First-principles data

crystal	space group	theory	ΔHf [eV/atom]
IrV2O6	P21/c	r²SCAN	-2.1
Hf8C3N2	C2/m	r²SCAN	-1.2